r²SCAN run on Si substituting for Al at the coincidence interface of Al-terminated θ-CuAl2(001) with N-terminated WC-type TaN(0001), substituting on the most compressed Al site, one solute atom per 1.08 nm², matched at 3:15 surface cells, rotated by 15°, TaN strained by 0.1% and -3.7% (remark: not checked against measurements; an idealized interface, with no sites tried inside the TaN) finished: solute segregation energy, referenced to a substitutional site in bulk CuAl2 (negative values favour segregation) = 0.98 eV